Relaxed structures from a DFT study of CHF3 adsorbed on bare Ni(111)

They can include metastable forms and reference structures, such as a clean host or a free molecule. Learned potentials proposed many of the starting structures, and made any amorphous part.

A slab (CF3HNi64, net moment 50.4 μB), relaxed in r2SCAN+rVV10 with the first 32 atoms held:
69
Lattice="9.8011 0 0 -4.9006 8.488 0 0 0 23" pbc="T T F"
Ni 0 1.415 5
Ni 2.45 1.415 5
Ni 4.901 1.415 5
Ni 7.351 1.415 5
Ni -1.225 3.537 5
Ni 1.225 3.537 5
Ni 3.675 3.537 5
Ni 6.126 3.537 5
Ni -2.45 5.659 5
Ni 0 5.659 5
Ni 2.45 5.659 5
Ni 4.901 5.659 5
Ni -3.675 7.781 5
Ni -1.225 7.781 5
Ni 1.225 7.781 5
Ni 3.675 7.781 5
Ni 1.225 0.707 7.001
Ni 3.675 0.707 7.001
Ni 6.126 0.707 7.001
Ni 8.576 0.707 7.001
Ni 0 2.829 7.001
Ni 2.45 2.829 7.001
Ni 4.901 2.829 7.001
Ni 7.351 2.829 7.001
Ni -1.225 4.951 7.001
Ni 1.225 4.951 7.001
Ni 3.675 4.951 7.001
Ni 6.126 4.951 7.001
Ni -2.45 7.073 7.001
Ni 0 7.073 7.001
Ni 2.45 7.073 7.001
Ni 4.901 7.073 7.001
Ni -1.212 2.115 8.992
Ni 1.238 2.115 8.992
Ni 3.688 2.114 8.992
Ni 6.139 2.114 8.992
Ni -2.437 4.236 8.991
Ni 0.013 4.235 8.987
Ni 2.463 4.236 8.991
Ni 4.913 4.236 8.992
Ni -3.662 6.358 8.993
Ni -1.212 6.359 8.993
Ni 1.238 6.359 8.992
Ni 3.688 6.358 8.993
Ni -4.888 8.481 8.992
Ni -2.438 8.48 8.994
Ni 0.013 8.48 8.997
Ni 2.463 8.48 8.994
Ni 0.02 1.403 10.978
Ni 2.469 1.405 10.977
Ni 4.92 1.407 10.976
Ni 7.372 1.405 10.977
Ni -1.204 3.526 10.977
Ni 1.244 3.526 10.977
Ni 3.695 3.526 10.978
Ni 6.146 3.526 10.978
Ni -2.431 5.645 10.977
Ni 0.02 5.641 10.964
Ni 2.471 5.645 10.977
Ni 4.92 5.646 10.979
Ni -3.657 7.768 10.978
Ni -1.208 7.768 10.986
Ni 1.248 7.768 10.987
Ni 3.697 7.768 10.978
H 0.045 6.027 13.78
F 1.12 7.714 13.947
F -1.053 7.696 13.964
C 0.042 6.991 14.296
F 0.053 6.834 15.619

A slab (CF3HNi64, net moment 50.4 μB), relaxed in r2SCAN+rVV10 with the first 32 atoms held:
69
Lattice="9.8011 0 0 -4.9006 8.488 0 0 0 23" pbc="T T F"
Ni 0 1.415 5
Ni 2.45 1.415 5
Ni 4.901 1.415 5
Ni 7.351 1.415 5
Ni -1.225 3.537 5
Ni 1.225 3.537 5
Ni 3.675 3.537 5
Ni 6.126 3.537 5
Ni -2.45 5.659 5
Ni 0 5.659 5
Ni 2.45 5.659 5
Ni 4.901 5.659 5
Ni -3.675 7.781 5
Ni -1.225 7.781 5
Ni 1.225 7.781 5
Ni 3.675 7.781 5
Ni 1.225 0.707 7.001
Ni 3.675 0.707 7.001
Ni 6.126 0.707 7.001
Ni 8.576 0.707 7.001
Ni 0 2.829 7.001
Ni 2.45 2.829 7.001
Ni 4.901 2.829 7.001
Ni 7.351 2.829 7.001
Ni -1.225 4.951 7.001
Ni 1.225 4.951 7.001
Ni 3.675 4.951 7.001
Ni 6.126 4.951 7.001
Ni -2.45 7.073 7.001
Ni 0 7.073 7.001
Ni 2.45 7.073 7.001
Ni 4.901 7.073 7.001
Ni -1.213 2.114 8.991
Ni 1.238 2.115 8.992
Ni 3.688 2.114 8.992
Ni 6.139 2.114 8.991
Ni -2.437 4.236 8.994
Ni 0.012 4.235 8.988
Ni 2.463 4.236 8.992
Ni 4.913 4.236 8.992
Ni -3.662 6.358 8.995
Ni -1.213 6.359 8.996
Ni 1.239 6.359 8.988
Ni 3.688 6.359 8.992
Ni -4.889 8.481 8.992
Ni -2.437 8.48 8.995
Ni 0.013 8.48 8.993
Ni 2.463 8.481 8.991
Ni 0.02 1.404 10.978
Ni 2.469 1.406 10.978
Ni 4.921 1.405 10.977
Ni 7.371 1.403 10.977
Ni -1.203 3.524 10.976
Ni 1.244 3.526 10.978
Ni 3.694 3.526 10.979
Ni 6.145 3.523 10.978
Ni -2.431 5.645 10.987
Ni 0.025 5.644 10.964
Ni 2.469 5.647 10.978
Ni 4.917 5.646 10.978
Ni -3.659 7.771 10.977
Ni -1.204 7.771 10.987
Ni 1.247 7.767 10.976
Ni 3.695 7.769 10.978
H -0.309 5.856 13.789
F -1.228 7.633 13.949
F -2.306 5.747 13.956
C -1.149 6.338 14.299
F -1.018 6.268 15.623

A slab (CF3HNi64, net moment 50.4 μB), relaxed in r2SCAN+rVV10 with the first 32 atoms held:
69
Lattice="9.8011 0 0 -4.9006 8.488 0 0 0 23" pbc="T T F"
Ni 0 1.415 5
Ni 2.45 1.415 5
Ni 4.901 1.415 5
Ni 7.351 1.415 5
Ni -1.225 3.537 5
Ni 1.225 3.537 5
Ni 3.675 3.537 5
Ni 6.126 3.537 5
Ni -2.45 5.659 5
Ni 0 5.659 5
Ni 2.45 5.659 5
Ni 4.901 5.659 5
Ni -3.675 7.781 5
Ni -1.225 7.781 5
Ni 1.225 7.781 5
Ni 3.675 7.781 5
Ni 1.225 0.707 7.001
Ni 3.675 0.707 7.001
Ni 6.126 0.707 7.001
Ni 8.576 0.707 7.001
Ni 0 2.829 7.001
Ni 2.45 2.829 7.001
Ni 4.901 2.829 7.001
Ni 7.351 2.829 7.001
Ni -1.225 4.951 7.001
Ni 1.225 4.951 7.001
Ni 3.675 4.951 7.001
Ni 6.126 4.951 7.001
Ni -2.45 7.073 7.001
Ni 0 7.073 7.001
Ni 2.45 7.073 7.001
Ni 4.901 7.073 7.001
Ni -1.212 2.115 8.992
Ni 1.237 2.115 8.992
Ni 3.688 2.115 8.992
Ni 6.139 2.114 8.992
Ni -2.437 4.236 8.991
Ni 0.013 4.235 8.987
Ni 2.463 4.236 8.991
Ni 4.913 4.237 8.992
Ni -3.662 6.358 8.993
Ni -1.212 6.359 8.992
Ni 1.238 6.359 8.992
Ni 3.688 6.358 8.993
Ni -4.888 8.481 8.992
Ni -2.438 8.481 8.994
Ni 0.013 8.48 8.997
Ni 2.463 8.481 8.994
Ni 0.02 1.404 10.978
Ni 2.469 1.406 10.977
Ni 4.92 1.407 10.976
Ni 7.372 1.406 10.977
Ni -1.204 3.527 10.978
Ni 1.244 3.526 10.978
Ni 3.695 3.526 10.978
Ni 6.146 3.526 10.979
Ni -2.431 5.645 10.977
Ni 0.02 5.642 10.964
Ni 2.471 5.645 10.977
Ni 4.92 5.647 10.979
Ni -3.658 7.769 10.978
Ni -1.208 7.768 10.986
Ni 1.248 7.768 10.986
Ni 3.697 7.768 10.978
H 0.011 6.095 13.775
F -1.068 7.779 13.941
F 1.105 7.769 13.936
C 0.016 7.062 14.284
F 0.018 6.914 15.609

A slab (CF3HNi64, net moment 39.7 μB), relaxed in rev-vdW-DF2 with the first 32 atoms held:
69
Lattice="9.8913 0 0 -4.9457 8.5661 0 0 0 23.2116" pbc="T T F"
Ni 0 1.428 5.046
Ni 2.472 1.428 5.046
Ni 4.946 1.428 5.046
Ni 7.419 1.428 5.046
Ni -1.236 3.57 5.046
Ni 1.236 3.57 5.046
Ni 3.709 3.57 5.046
Ni 6.182 3.57 5.046
Ni -2.473 5.711 5.046
Ni 0 5.711 5.046
Ni 2.473 5.711 5.046
Ni 4.946 5.711 5.046
Ni -3.709 7.853 5.046
Ni -1.236 7.853 5.046
Ni 1.236 7.853 5.046
Ni 3.709 7.853 5.046
Ni 1.236 0.714 7.065
Ni 3.709 0.714 7.065
Ni 6.182 0.714 7.065
Ni 8.655 0.714 7.065
Ni 0 2.855 7.065
Ni 2.472 2.855 7.065
Ni 4.946 2.855 7.065
Ni 7.419 2.855 7.065
Ni -1.236 4.997 7.065
Ni 1.236 4.997 7.065
Ni 3.709 4.997 7.065
Ni 6.182 4.997 7.065
Ni -2.473 7.138 7.065
Ni 0 7.138 7.065
Ni 2.473 7.138 7.065
Ni 4.946 7.138 7.065
Ni -1.233 2.139 9.079
Ni 1.24 2.139 9.079
Ni 3.713 2.139 9.079
Ni 6.186 2.139 9.079
Ni -2.469 4.28 9.079
Ni 0.003 4.279 9.076
Ni 2.476 4.28 9.079
Ni 4.949 4.281 9.079
Ni -3.706 6.422 9.079
Ni -1.234 6.423 9.077
Ni 1.241 6.423 9.077
Ni 3.713 6.422 9.079
Ni -4.942 8.564 9.079
Ni -2.47 8.564 9.079
Ni 0.003 8.564 9.08
Ni 2.477 8.564 9.079
Ni 0.003 1.426 11.077
Ni 2.475 1.426 11.076
Ni 4.949 1.426 11.076
Ni 7.422 1.426 11.076
Ni -1.233 3.568 11.077
Ni 1.239 3.568 11.077
Ni 3.712 3.567 11.077
Ni 6.185 3.567 11.077
Ni -2.469 5.708 11.076
Ni 0.003 5.706 11.067
Ni 2.475 5.708 11.076
Ni 4.949 5.708 11.077
Ni -3.707 7.85 11.077
Ni -1.234 7.849 11.077
Ni 1.24 7.849 11.077
Ni 3.713 7.85 11.077
H 0.03 5.966 13.951
F -1.074 7.602 14.383
F 1.116 7.615 14.379
C 0.026 6.849 14.611
F 0.03 6.483 15.906

A slab (CF3HNi64, net moment 39.7 μB), relaxed in vdW-DF2 with the first 32 atoms held:
69
Lattice="10.2343 0 0 -5.1172 8.8632 0 0 0 24.0166" pbc="T T F"
Ni 0 1.478 5.221
Ni 2.558 1.478 5.221
Ni 5.118 1.478 5.221
Ni 7.676 1.478 5.221
Ni -1.279 3.693 5.221
Ni 1.279 3.693 5.221
Ni 3.837 3.693 5.221
Ni 6.397 3.693 5.221
Ni -2.558 5.909 5.221
Ni 0 5.909 5.221
Ni 2.558 5.909 5.221
Ni 5.118 5.909 5.221
Ni -3.837 8.125 5.221
Ni -1.279 8.125 5.221
Ni 1.279 8.125 5.221
Ni 3.837 8.125 5.221
Ni 1.279 0.738 7.31
Ni 3.837 0.738 7.31
Ni 6.397 0.738 7.31
Ni 8.955 0.738 7.31
Ni 0 2.954 7.31
Ni 2.558 2.954 7.31
Ni 5.118 2.954 7.31
Ni 7.676 2.954 7.31
Ni -1.279 5.17 7.31
Ni 1.279 5.17 7.31
Ni 3.837 5.17 7.31
Ni 6.397 5.17 7.31
Ni -2.558 7.386 7.31
Ni 0 7.386 7.31
Ni 2.558 7.386 7.31
Ni 5.118 7.386 7.31
Ni -0.001 0 9.393
Ni 2.557 0 9.393
Ni 5.116 0 9.393
Ni 7.675 0 9.393
Ni -1.28 2.216 9.393
Ni 1.279 2.216 9.393
Ni 3.837 2.216 9.393
Ni 6.396 2.216 9.393
Ni -2.559 4.431 9.393
Ni -0.001 4.43 9.39
Ni 2.558 4.431 9.393
Ni 5.117 4.432 9.393
Ni -3.838 6.647 9.394
Ni -1.28 6.648 9.392
Ni 1.279 6.648 9.392
Ni 3.837 6.647 9.393
Ni -0.003 1.479 11.462
Ni 2.555 1.48 11.461
Ni 5.114 1.48 11.46
Ni 7.673 1.48 11.461
Ni -1.282 3.696 11.462
Ni 1.275 3.696 11.462
Ni 3.834 3.695 11.462
Ni 6.394 3.695 11.462
Ni -2.561 5.91 11.461
Ni -0.003 5.908 11.453
Ni 2.555 5.91 11.461
Ni 5.114 5.91 11.462
Ni -3.842 8.126 11.461
Ni -1.284 8.125 11.46
Ni 1.278 8.125 11.46
Ni 3.836 8.126 11.461
H 0.022 6.409 14.62
F -1.094 8.091 14.795
F 1.124 8.101 14.784
C 0.02 7.369 15.134
F 0.028 7.199 16.486
